First-principles data

Crystal, System, Functional, Remark, Result
the reaction Mo((CH3)3CN)2(N(CH3)2)2* → Mo((CH3)3CN)2(CH3NCH2)(N(CH3)2)* + H* on Mo(110) precovered with 24.0 B per nm², 1.75 nm² cell, r²SCAN+rVV10//rev-vdW-DF2, "the same calculation in rev-vdW-DF2 missed its lab check on clean surfaces' barriers; the barrier may be too high, as the path starts above the reactants' lowest state; the search may have missed a lower arrangement of the layer; it binds differently on the clean surface; the clean surface's cell may differ in width", "energy of the transition state less that on the clean surface, both relative to the gas 2.51 eV"
(2×2)-O_hcp/Ru(0001) at θ_O = 0.25, "Mo atom (in ClMoO2; bonded to 2 O and Cl, and to O of the surface) of reacted MoO2Cl2 (split into ClMoO2 (on O and Ru) and Cl (on Ru)), adsorbed at a surface density of 0.99 × 10¹⁴ per cm²", PBEsol ΔSCF on r²SCAN+rVV10 geometries, "its lab check passed, but had no case like this; its calibration, in a metal, may not carry over; other products may be lower; less sure for a transition metal in a compound", "core-level Mo 3d5/2 binding energy (from the Fermi level, calibrated to one measured line) 229.69 eV"
SiH adsorbed on Pt(111), surface cell area 1.29 nm², rev-vdW-DF2, -, "mean formation energy per adsorbate (0.8 per nm², against SiH4(g) and H2(g)) -2.29 eV; mean formation energy per adsorbate (2.3 per nm², against SiH4(g) and H2(g)) -2.20 eV; mean formation energy per adsorbate (4.7 per nm², against SiH4(g) and H2(g)) -2.17 eV; mean formation energy per adsorbate (5.4 per nm², against SiH4(g) and H2(g)) -2.11 eV"
polar orthorhombic (space group No. 29) Hf0.5Zr0.5O2 with Ge on 6.25% of cation sites and uncompensated V_O on 1.56% of the O sublattice, "σ = 0, Hf15Zr15Ge2O63 SQS (one configuration), monodomain, direction 1 = longest axis, direction 3 = +P defined from the fluorite structure", DFT (PBEsol), not checked against measurements, piezoelectric constant e33 -1.59 C/m²; piezoelectric constant e31 -1.61 C/m²; piezoelectric constant e32 -1.57 C/m²; piezoelectric constant e15 -0.53 C/m²; piezoelectric constant e24 0.89 C/m²